{"formula": "CH₃C(CH₃)NH* → CH₃C(CH₃)N* + H* on Mo(321)", "xc": "harmonic transition-state theory on rev-vdW-DF2", "remark": "this method missed its lab check on barriers", "log10 k_fwd (s⁻¹) at 200 °C": 6.1, "log10 k_fwd (s⁻¹) at 300 °C": 7.4, "log10 k_fwd (s⁻¹) at 400 °C": 8.2, "300 °C reverse rate constant per site at unit coverages, log10(k/s⁻¹)": -0.2, "reactive sticking coefficient at 300 °C (log10)": 0.0}
{"formula": "reaction cymene* → cyclo[C(CH(CH3)2)CHCHC(CH2)CHCH]* + H* on Ru(0001)", "case": "cymene: p-cymene", "xc": "harmonic transition-state theory on optB88-vdW//rev-vdW-DF2", "remark": "the same calculation in rev-vdW-DF2 missed its lab check on barriers", "log10 k_fwd (s⁻¹) at 200 °C": 11.1, "log10 k_fwd (s⁻¹) at 300 °C": 11.5, "log10 k_fwd (s⁻¹) at 400 °C": 11.8, "300 °C reverse rate constant per site at unit coverages, log10(k/s⁻¹)": 6.3, "reactive sticking coefficient at 300 °C (log10)": 0.0}